Computed values

1. 4H-carborundum [No. 186], Pt_{i}, 4H polytype, charge -1, spin 1/2, about C1 symmetry, nucleus: Si with 4 C at 1.79 to 1.90 Å, 2.75 Å from the atom with the most spin: HSE06 hybrid DFT (remark: the isotropic part lacks core polarization) principal ²⁹Si hyperfine value (smallest in size) -39.2 MHz, principal ²⁹Si hyperfine value (middle in size) -39.6 MHz, principal ²⁹Si hyperfine value (largest in size) -41.5 MHz
2. diamond cubic elemental silicon [No. 227], Co_{i}-Ga_{Si}, charge 0, spin 1, about C3v symmetry, nucleus: Si with 4 Si at 2.36 to 2.39 Å and 1 Co at 2.75 Å, 2.75 Å from the atom with the most spin, mean of 3 alike: HSE06 hybrid DFT (remark: the isotropic part lacks core polarization) principal ²⁹Si hyperfine value (smallest in size) -7.97 MHz, principal ²⁹Si hyperfine value (middle in size) -9.13 MHz, principal ²⁹Si hyperfine value (largest in size) -10.4 MHz
3. α-quartz silicon dioxide, Bi_{Si}, charge 0, spin 1/2, about C1 symmetry, nucleus: Si with 4 O at 1.59 to 1.63 Å, 1.62 Å from the atom with the most spin: HSE06 hybrid DFT (remark: the isotropic part lacks core polarization) principal ²⁹Si hyperfine value (smallest in size) 6.38 MHz, principal ²⁹Si hyperfine value (middle in size) 9.92 MHz, principal ²⁹Si hyperfine value (largest in size) 10.3 MHz
4. sinoite (disilicon dinitride oxide), Cr_{Si}, charge -2, spin 2, about C1 symmetry, nucleus: Si with 1 O at 1.64 Å and 3 N at 1.65 to 1.74 Å, 2.97 Å from the atom with the most spin: HSE06 hybrid DFT (remark: the isotropic part lacks core polarization) principal ²⁹Si hyperfine value (smallest in size) -4.21 MHz, principal ²⁹Si hyperfine value (middle in size) -4.86 MHz, principal ²⁹Si hyperfine value (largest in size) -6.02 MHz